DFT results

Formula & Space group & Method & Result \\
\hline
(010)-oriented La$_4$BaSi$_3$O$_{13}$ surface & P2$_1$/m & DFT-r2SCAN & surface energy σ 0.9 J m-2 \\
AuKS & Cmcm & DFT-HSE06 & calculated E$_g$ 3.0 eV \\